DFT results

intermetallic LiAg in P4/mmm; PET-OMat-S (machine-learned potential) (remark: doubtful: the cell and its end members may not have kept one structure); ΔE_mix vs. Fm3̄m Li and Fm3̄m Ag: -229.6 meV per atom